Calculated properties

## a-InGaZnO$_{4}$ cooled at a rate of 270 × 10¹² K/s, O atom (bonded to 1 In and 3 Zn; 3.31 Å from the defect) at an O vacancy (charge 0; the missing O was bonded to 2 In and 1 Ga; nearest metals Ga at 1.7 Å, In at 2.0 Å, In at 2.5 Å, Zn at 2.9 Å and In at 3.0 Å)
DFT-r2SCAN results
remark: such values missed their lab check; a learned potential made the glass
oxygen-17 quadrupolar coupling C_Q: 1.92 MHz
asymmetry η$_{Q}$ of the quadrupole coupling tensor: 0.88